Simulation summary

Task: estimate the DFT-PBEsol result for Al2BiP (I-42d).
Answer: reciprocal of the direction-averaged inverse hole effective mass 0.200 m_e, VRH shear modulus G 32.73 GPa, Hill-averaged Young's modulus 83.53 GPa, C11 91.72 GPa and C12 46.33 GPa